We ran DFT (PBEsol) on cobalt metal in P63/mmc (tensile axis ∥ [10-10], all other σ_ij = 0) and found that its total magnetic moment of the 2-atom cell at a tensile strain of 0% is 3.14 μB, its total magnetic moment of the 2-atom cell at a tensile strain of 1% is 3.15 μB, its total magnetic moment of the 2-atom cell at a tensile strain of 2.5% is 3.16 μB, its total magnetic moment of the 2-atom cell at a tensile strain of 5% is 3.18 μB, its total magnetic moment of the 2-atom cell at a tensile strain of 7.5% is 3.2 μB and its total magnetic moment of the 2-atom cell at a tensile strain of 10% is 3.22 μB.
We ran DFT (PBEsol) on equiatomic cobalt-iron in Pm-3m (under (110)[001] shear, all other stress components relaxed) and found that its net magnetic moment of the 2-atom cell under a shear strain of 0% is 4.46 μB, its net magnetic moment of the 2-atom cell under a shear strain of 1.4% is 4.46 μB, its net magnetic moment of the 2-atom cell under a shear strain of 3.5% is 4.46 μB, its net magnetic moment of the 2-atom cell under a shear strain of 7% is 4.46 μB, its net magnetic moment of the 2-atom cell under a shear strain of 10.5% is 4.47 μB and its net magnetic moment of the 2-atom cell under a shear strain of 14% is 4.47 μB.